Simulation summary

Calculations on Mg-doped rutile TiO$_2$ with 1 Mg replacing Ti and 1 O vacancy per 8 formula units ((110) film, biaxial strain ε = -2%, minimum-energy configuration among those sampled, Cm space group) with DD-PBE0 on r2SCAN+rVV10 geometries (remark: not checked against measurements; for one orientation of the dopants) yield a calculated electronic band gap of 3.8 eV.